Simulation summary

| crystal | symmetry | system | theory | result |
|---|---|---|---|---|
| Zn6SeTe5 | Pm | - | r2SCAN | calculated widest DOS gap near the Fermi level EF 1.433 eV; calculated HOMO-LUMO energy gap ΔEHL 1.433 eV |
| YSc3Ni4 | R-3m | (10-10) surface, 6.4 Å film | r2SCAN | specific surface energy 1.61 J/m2 |